BaHfAs2O8 (space group C2/m) by HLE17 -> calculated band-gap energy 4.36 eV